Computed values

When monoclinic Cl4 S1 Sc4 Se3 (space group P2/c, no. 13) is calculated with DD-RSH-CAM with spin-orbit coupling, the calculated smallest vertical gap relative to the band gap Eg, both from DD-RSH-CAM is 0.07 eV.

When triclinic F11 H8 N3 O2 Zn8 (space group P1, no. 1) is calculated with DD-RSH-CAM with spin-orbit coupling, the calculated smallest vertical gap relative to the band gap Eg, both from DD-RSH-CAM is 0.11 eV.

We ran DD-RSH-CAM with spin-orbit coupling on monoclinic Bi2 Mg3 O6 (space group C2/m, no. 12) and found that its calculated smallest vertical gap relative to the band gap Eg, both from DD-RSH-CAM is 0.25 eV.

We ran DD-RSH-CAM on monoclinic Ca5 Mg4 N6 (space group C2/m, no. 12) and found that its calculated smallest vertical gap relative to the band gap Eg, both from DD-RSH-CAM is 0.00 eV.

When monoclinic O5 P1 Sb1 (space group C2/c, no. 15) is calculated with DD-RSH-CAM with spin-orbit coupling, the calculated smallest vertical gap relative to the band gap Eg, both from DD-RSH-CAM is 0.00 eV.

We ran DD-RSH-CAM with spin-orbit coupling on cubic Al1 In3 P4 (space group P4̄3m, no. 215) and found that its calculated smallest vertical gap relative to the band gap Eg, both from DD-RSH-CAM is 0.00 eV.

We ran DD-RSH-CAM with spin-orbit coupling on orthorhombic Ca1 Si1 Sr1 (space group Pnma, no. 62) and found that its calculated smallest vertical gap relative to the band gap Eg, both from DD-RSH-CAM is 0.02 eV.

We ran DD-RSH-CAM with spin-orbit coupling on PoO(TeO3) (space group Pca21) and found that its calculated smallest vertical gap relative to the band gap Eg, both from DD-RSH-CAM is 0.04 eV.

When Sc2IF5 (space group Cmmm) is calculated with DD-RSH-CAM with spin-orbit coupling, the calculated smallest vertical gap relative to the band gap Eg, both from DD-RSH-CAM is 0.00 eV.

We ran DD-RSH-CAM on Na2S2O7 (space group P-1) and found that its calculated smallest vertical gap relative to the band gap Eg, both from DD-RSH-CAM is 0.12 eV.

When trigonal F2 N1 Rb1 Sr2 (space group P3̄m1, no. 164) is calculated with DD-RSH-CAM with spin-orbit coupling, the calculated smallest vertical gap relative to the band gap Eg, both from DD-RSH-CAM is 0.13 eV.

When tetragonal Al1 Na1 S2 (space group I4̄2d, no. 122) is calculated with DD-RSH-CAM, the calculated smallest vertical gap relative to the band gap Eg, both from DD-RSH-CAM is 0.00 eV.

We ran DD-RSH-CAM with spin-orbit coupling on gurimite (Ba₃V₂O₈) and found that its calculated smallest vertical gap relative to the band gap Eg, both from DD-RSH-CAM is 0.17 eV.

We ran DD-RSH-CAM on α-Mg₂P₂O₇ and found that its calculated smallest vertical gap relative to the band gap Eg, both from DD-RSH-CAM is 0.05 eV.

When orthorhombic O3 Sr1 (space group Aea2, no. 41) is calculated with DD-RSH-CAM with spin-orbit coupling, the calculated smallest vertical gap relative to the band gap Eg, both from DD-RSH-CAM is 0.00 eV.

We ran DD-RSH-CAM on Dy3Al5O12 (space group Ia-3d) (remark: 4f levels left out) and found that its calculated smallest vertical gap relative to the band gap Eg, both from DD-RSH-CAM is 0.00 eV.

When NiAs-type MgSe is calculated with DD-RSH-CAM with spin-orbit coupling, the calculated smallest vertical gap relative to the band gap Eg, both from DD-RSH-CAM is 0.16 eV.

When orthorhombic Bi1 Li1 S2 (space group Cmme, no. 67) is calculated with DD-RSH-CAM with spin-orbit coupling, the calculated smallest vertical gap relative to the band gap Eg, both from DD-RSH-CAM is 0.06 eV.

When Tl2HgCdInTa3O14 (space group C2/m) is calculated with DD-RSH-CAM with spin-orbit coupling, the calculated smallest vertical gap relative to the band gap Eg, both from DD-RSH-CAM is 0.02 eV.

We ran DD-RSH-CAM with spin-orbit coupling on Ca3AlAs3 (space group Pnma) and found that its calculated smallest vertical gap relative to the band gap Eg, both from DD-RSH-CAM is 0.00 eV.

When orthorhombic Be1 O2 Zn1 (space group Pmc2₁, no. 26) is calculated with DD-RSH-CAM with spin-orbit coupling, the calculated smallest vertical gap relative to the band gap Eg, both from DD-RSH-CAM is 0.00 eV.

We ran DD-RSH-CAM with spin-orbit coupling on monoclinic Bi1 Ca4 I5 (space group C2/m, no. 12) and found that its calculated smallest vertical gap relative to the band gap Eg, both from DD-RSH-CAM is 0.08 eV.

We ran DD-RSH-CAM with spin-orbit coupling on orthorhombic Cs1 La1 Te3 Zn1 (space group Cmcm, no. 63) and found that its calculated smallest vertical gap relative to the band gap Eg, both from DD-RSH-CAM is 0.04 eV.

We ran DD-RSH-CAM with spin-orbit coupling on monoclinic Ca1 Mg1 Se1 Te1 (space group P2₁/m, no. 11) and found that its calculated smallest vertical gap relative to the band gap Eg, both from DD-RSH-CAM is 0.02 eV.

When tetragonal Hg1 Mg1 N4 Si2 (space group I4̄, no. 82) is calculated with DD-RSH-CAM with spin-orbit coupling, the calculated smallest vertical gap relative to the band gap Eg, both from DD-RSH-CAM is 1.09 eV.

When Rb2TiSi3O9 (space group P63/m) is calculated with DD-RSH-CAM with spin-orbit coupling, the calculated smallest vertical gap relative to the band gap Eg, both from DD-RSH-CAM is 0.00 eV.

We ran DD-RSH-CAM with spin-orbit coupling on monoclinic Al1 Li4 N6 Si1 Sr2 Y1 (space group Cm, no. 8) and found that its calculated smallest vertical gap relative to the band gap Eg, both from DD-RSH-CAM is 0.27 eV.

When rhombohedral Al1 O3 Sc1 (space group R3̄, no. 148) is calculated with DD-RSH-CAM, the calculated smallest vertical gap relative to the band gap Eg, both from DD-RSH-CAM is 0.12 eV.

We ran DD-RSH-CAM with spin-orbit coupling on orthorhombic Hf1 O4 Zr1 (space group P2₁2₁2₁, no. 19) and found that its calculated smallest vertical gap relative to the band gap Eg, both from DD-RSH-CAM is 0.15 eV.

When orthorhombic F2 O4 Zn5 (space group Pnnm, no. 58) is calculated with DD-RSH-CAM with spin-orbit coupling, the calculated smallest vertical gap relative to the band gap Eg, both from DD-RSH-CAM is 0.00 eV.

We ran DD-RSH-CAM with spin-orbit coupling on rhombohedral As2 Cd2 Li8 Se3 (space group R3̄m, no. 166) and found that its calculated smallest vertical gap relative to the band gap Eg, both from DD-RSH-CAM is 0.00 eV.

We ran DD-RSH-CAM with spin-orbit coupling on monoclinic B1 Na1 O5 Te1 (space group C2/c, no. 15) and found that its calculated smallest vertical gap relative to the band gap Eg, both from DD-RSH-CAM is 0.00 eV.